First-principles data

[BEEF-vdW] TaPd₂Ni [I4/mmm]: DOS within ~0.4 eV of E_F = 0.484 states/eV per atom